{"compound": "Mg2Pt3Zn2", "space_group": "No. 12", "method": "DFT (r2SCAN)", "Zn NQCC (absolute value) [MHz]": 15.4, "highest zero-field quadrupole resonance frequency of the Zn nuclei [MHz]": 4.62}
{"compound": "Cr2VO5", "space_group": "I41/amd", "method": "r2SCAN+U", "Weiss temperature θ_W [K]": 33}
{"compound": "hauerite (MnS2)", "experiment": "density = 3.46 g/cm³ (hauerite, from specific gravity), bulk modulus = 76 GPa (hauerite, powder, isothermal, static compression)", "method": "DFT (r2SCAN)", "shear modulus μ [GPa]": 39.2, "Young's modulus E [GPa]": 98.1, "ν": 0.25, "crystal density [g/cm3]": 3.56, "incompressibility K [GPa]": 65.9, "universal elastic anisotropy index": 0.02}
{"compound": "Cr4IrRu", "space_group": "No. 216", "method": "DFT (r2SCAN)", "minimum Cr–Cr interatomic distance [Å]": 2.34, "minimum Cr–Ru interatomic distance [Å]": 2.74, "minimum Cr–Ir interatomic distance [Å]": 2.75}
{"compound": "C2H10Cl2N2Pt", "space_group": "No. 128", "method": "r2SCAN with spin–orbit coupling", "spin-splitting energy ΔE (VB) [meV]": 0.00, "coefficient α of the SOC-induced valence-band spin splitting [eV Å]": 0.00, "magnitude of the conduction-band spin splitting [meV]": 0.00, "spin-splitting coefficient α_CB [eV Å]": 0.00}
{"compound": "Hf3In2Zn", "space_group": "No. 123", "method": "DFT (r2SCAN)", "ρλ product along the least favorable axis [×10⁻¹⁶ Ω m²]": 57.5}
{"compound": "V2I3Br", "space_group": "C2/m", "method": "r2SCAN+U+rVV10", "m_h* (DOS) [m_0]": 4.8, "N_V (300 K) [cm⁻³]": 2.7e+20, "valence-band separation E_v1 − E_v2 within the VBM spin channel [eV]": 0.00}
{"compound": "AgHgIS", "space_group": "No. 19", "method": "r2SCAN+rVV10", "Ag-site V_zz [×10²¹ V/m²]": -4.65, "asymmetry parameter η of the Ag EFG tensor": 0.58, "S-site V_zz [×10²¹ V/m²]": -10.1, "asymmetry parameter η of the S EFG tensor": 0.54, "S NQCC (absolute value) [MHz]": 16.9, "highest zero-field quadrupole resonance frequency of the S nuclei [MHz]": 8.87}
{"compound": "HfK3S8Sm3", "space_group": "No. 166", "method": "r2SCAN+rVV10", "K-site V_zz [×10²¹ V/m²]": -1.88, "asymmetry parameter η of the K EFG tensor": 0.08, "K NQCC (absolute value) [MHz]": 2.75, "highest zero-field quadrupole resonance frequency of the K nuclei [MHz]": 1.37, "Hf-site V_zz [×10²¹ V/m²]": 1.79, "asymmetry parameter η of the Hf EFG tensor": 0.00}
{"compound": "Ru2Sm5", "space_group": "No. 15", "method": "DFT (r2SCAN)", "elastic tensor component C11 [GPa]": 81.3, "elastic tensor component C12 [GPa]": 40.9, "elastic tensor component C13 [GPa]": 42.3, "elastic tensor component C22 [GPa]": 85.3, "elastic tensor component C23 [GPa]": 50.8, "elastic tensor component C33 [GPa]": 90.3}
{"compound": "AuRh4Sc5", "space_group": "No. 123", "method": "DFT (r2SCAN)", "ε_2 at 0.5 eV excluding the intraband (Drude) term": 84, "ε_2 at 0.75 eV excluding the intraband (Drude) term": 54, "ε_2 at 1 eV excluding the intraband (Drude) term": 32, "ε_2 at 1.25 eV excluding the intraband (Drude) term": 24, "ε_2 at 1.5 eV excluding the intraband (Drude) term": 16, "ε_2 at 2 eV excluding the intraband (Drude) term": 7.6}
{"compound": "Au4BiInSb2", "space_group": "No. 139", "method": "DFT (r2SCAN)", "formation enthalpy [eV per atom]": -0.06}
{"compound": "AlIr2Sc", "space_group": "No. 123", "method": "DFT (r2SCAN)", "minimum Ir–Al interatomic distance [Å]": 2.63, "minimum Sc–Ir interatomic distance [Å]": 2.75}
{"compound": "F6HgLi2Zn", "space_group": "No. 146", "method": "r2SCAN with spin–orbit coupling", "spin-splitting energy ΔE (VB) [meV]": 6, "coefficient α of the SOC-induced valence-band spin splitting [eV Å]": 0.09, "magnitude of the conduction-band spin splitting [meV]": 0.00}
{"compound": "BaNpO6Ti", "space_group": "No. 163", "method": "r2SCAN shifted to the HSE06 gap", "n_⊥c (λ = 589 nm)": 2.15, "refractive index n_c at 589 nm": 1.94}
{"compound": "CaO6RhRu", "space_group": "No. 163", "method": "DFT (r2SCAN)", "elastic tensor component C11 [GPa]": 238, "elastic tensor component C12 [GPa]": 139, "elastic tensor component C13 [GPa]": 65.1, "elastic tensor component C33 [GPa]": 101, "elastic tensor component C44 [GPa]": 42.2, "elastic tensor component C15 [GPa]": 10.4}
{"compound": "Co5Ir3La16", "space_group": "No. 8", "method": "DFT (r2SCAN)", "DOS at E_F with SOC [per eV per atom]": 0.96, "cohesive energy including spin-orbit coupling [eV per atom]": 4.53}
{"compound": "Cl3HgK", "space_group": "No. 12", "experiment": "Cl3HgK (phase not stated): formation enthalpy = -671.1 kJ/mol", "method": "r2SCAN+rVV10", "formation enthalpy [eV per atom]": -1.42}
{"compound": "K3O5Tc", "space_group": "No. 152", "method": "hybrid DFT (HSE06)", "calculated minimum direct band gap [eV]": 3.42, "calculated band gap in the presence of spin-orbit coupling [eV]": 3.38}
{"compound": "H6KRb5", "space_group": "No. 12", "method": "r2SCAN+rVV10 shifted to the HSE06 gap", "RI (long-wavelength limit)": 1.61, "electronic contribution to the dielectric constant": 2.60, "index of refraction at 589 nm": 1.66, "birefringence Δn at long wavelengths": 0.000, "optical anisotropy Δn (589 nm)": 0.000, "Abbe number V_d": 17}
{"compound": "InSb2Te4", "space_group": "Cmcm", "method": "r2SCAN+rVV10", "interband ε_2 averaged over 800–2500 nm": 42}
{"compound": "BeGa4MnSe8", "space_group": "No. 81", "method": "DFT (r2SCAN)", "mean combined spin moment of each Mn atom and the polarization it induces [μB]": 5}
{"compound": "Fr3RbSe2", "space_group": "No. 115", "method": "r2SCAN+rVV10", "energy above the hull (EAH) [meV/atom]": 30, "crystal density [g/cm3]": 5.13, "ΔH_f (incl. SOC) [eV per atom]": -1.219}
{"compound": "In2MgNi3", "space_group": "No. 191", "method": "DFT (r2SCAN)", "position of the reflectivity dip [nm]": 390, "dip reflectivity R_dip [%]": 40}
{"compound": "Sr3In2Sn4", "space_group": "C2/m", "method": "DFT (r2SCAN)", "occupation n_5s per In atom": 1.2, "centre of gravity of the occupied In 5s states with respect to the Fermi energy [eV]": -5.60, "occupation n_5p per In atom": 2.1, "centre of gravity of the occupied In 5p states with respect to the Fermi energy [eV]": -3.00, "occupation n_5s per Sn atom": 1.6, "centre of gravity of the occupied Sn 5s states with respect to the Fermi energy [eV]": -6.82}
{"compound": "Ta4GeB", "space_group": "P4/mcc", "method": "DFT (r2SCAN)", "minimum Ta–B interatomic distance [Å]": 2.43, "minimum Ge–Ge interatomic distance [Å]": 2.52}
{"compound": "β-BaO6P2", "method": "hybrid DFT (HSE06)", "calculated band gap [eV]": 7.39}
{"compound": "F6KNaPu", "space_group": "No. 163", "method": "DFT (r2SCAN)", "valence-band separation E_v1 − E_v2 within the VBM spin channel [eV]": 0.00, "energy separation between the spin-up and spin-down valence-band maxima [eV]": 2.76}
{"compound": "Co2CrTi", "space_group": "No. 123", "method": "DFT (r2SCAN)", "minimum Cr–Co interatomic distance [Å]": 2.53, "minimum Ti–Co interatomic distance [Å]": 2.53}
{"compound": "rutile O2V", "space_group": "No. 136", "method": "r2SCAN+U", "conduction-band effective mass parallel to the ab plane [m_0]": 1.0, "electron effective mass m_e* along the c direction [m_0]": 1.7}
{"compound": "CrFeLi2O8P2", "space_group": "No. 11", "method": "hybrid DFT (HSE06)", "largest absolute integrated magnetization in any Fe atomic sphere [μB]": 3.47, "largest absolute integrated magnetization in any Cr atomic sphere [μB]": 3.23}
{"compound": "CeIn2Pd", "space_group": "No. 63", "method": "DFT (r2SCAN)", "occupation n_5s per In atom": 1.1, "centre of gravity of the occupied In 5s states with respect to the Fermi energy [eV]": -5.86, "occupation n_5p per In atom": 2.1, "centre of gravity of the occupied In 5p states with respect to the Fermi energy [eV]": -2.57}